Ge2MoCrTe6, 2D form, biaxial strain ε_∥ = -1%; DFT-PBE; magnetization M 0.60 Bohr magnetons per atom
tetragonal K2PbCdCl6 in P4/mmm, no. 123; SevenNet-l3i5 (machine-learned potential); volume 33.1 A^3/atom
rhombohedral GeSb2Te4 (GST124) in R-3m, no. 166, (0001) biaxial strain, ε = +1.2%; DFT-PBEsol; ΔE vs. the undeformed cell 1.777 meV atom⁻¹; mean biaxial stress (tension positive) 0.707 GPa
BiScSeTe2, 2D form, uniaxially strained by +2.4% along a shortest lattice vector; HSEsol; calculated band gap 1.26 eV
tetragonal DyBi2O4F in P4/mmm, no. 123; DFT-PBE; spin polarization near the Fermi level -98.86 %; maximum spin magnetic moment on a single atom 4.831 Bohr magnetons
Li2PdO2 in Immm, +2% biaxial strain in the (100) plane; DFT-PBE; lowest ω_opt(Γ) (< 0 if imaginary) 210.9 1/cm; average ε_∞ 5.269
trigonal Ge5Si3 in P3m1, no. 156, P = 0.5 GPa; DFT-PBE; volume 22.3 A^3/atom
orthorhombic Au2PbPSb in Amm2, no. 38, (001) biaxial strain, ε = +4.5%; DFT-PBE; a-axis length 12.64 angstrom; unit cell dimension b 3.779 angstrom; c 11.78 angstrom; ρ 8.906 g cm⁻³; average nearest-neighbor distance ⟨d_NN⟩ 2.555 angstrom; minimum first-shell coordination distance d_min of Sb 2.585 angstrom
cinnabar-type mercuric selenide in P3221, no. 154; LAK; calculated min. direct gap 1.091 eV; vs experiment: HgSe (F-43m): band gap = 0.0 eV (zero-gap material)
Cd2AsCl in P3m1, +2% uniaxial strain along [0001]; DFT-PBE; volume 31.7 A^3/atom
orthorhombic PbCdSSe in Pmm2, no. 25; WC; electronic density of states near the Fermi level (within about 0.2 eV) 0.103 states/eV per atom
marcasite iron ditelluride in Pnnm, no. 58; PET-MAD-S 1.6 (machine-learned potential); incompressibility 93 GPa
ScVC2 in R-3m, -0.75% biaxial strain in the (0001) plane; DFT-PBE; perpendicular strain ε_⊥ along the (0001) normal 0.503 %
orthorhombic BaPbTi2O6 in Pmm2, no. 25, uniaxial strain ε = +1% along [001]; DFT-PBEsol; maximum distance from Pb to its first-shell neighbors 2.800 angstrom; average lateral strain -0.209 %
orthorhombic CdHgPCl in Pmm2, no. 25; r²SCAN+rVV10; effective mass of electrons 0.20 mₑ
monoclinic HfW2NbO8 in P2/m, no. 10; DFT-r2SCAN; electronic density of states near the Fermi level (within about 0.4 eV) 0.418 states/eV per atom